DFT results

[r²SCAN+rVV10] monoclinic MgHgSe2 (space group Cm, no. 8): E_f = -0.81 eV atom⁻¹
[r²SCAN+rVV10] rhombohedral Na2LiPuI6 (space group R3, no. 146): E_f = -1.40 eV atom⁻¹
[DFT-r2SCAN] Hg2B12H12 (space group P21/c): E_f = -0.14 eV atom⁻¹
[DFT-r2SCAN] monoclinic RbLi3S2 (space group C2/m, no. 12): E_f = -1.41 eV atom⁻¹
[DFT-r2SCAN] tetragonal LaY2Mg (space group P4mm, no. 99): E_f = -0.03 eV atom⁻¹
[DFT-r2SCAN] β-NdIr2Si2: E_f = -1.12 eV atom⁻¹
[DFT-r2SCAN] NbRhSi (space group Pnma): E_f = -0.93 eV atom⁻¹
[r²SCAN+rVV10] antiperovskite rubidium auride oxide (space group Pm-3m, no. 221): E_f = -0.74 eV atom⁻¹
[DFT-r2SCAN] orthorhombic Mg14ZnAl (space group Amm2, no. 38): E_f = 0.01 eV atom⁻¹
[DFT-r2SCAN] Ti4GaC2As (space group P-6m2): E_f = -0.92 eV atom⁻¹
[r²SCAN+rVV10] K3Ce2YSe6 (space group C2/m): E_f = -2.04 eV atom⁻¹
[r²SCAN+U] monoclinic RbNpSn2Br8 (space group P2/m, no. 10): E_f = -1.36 eV atom⁻¹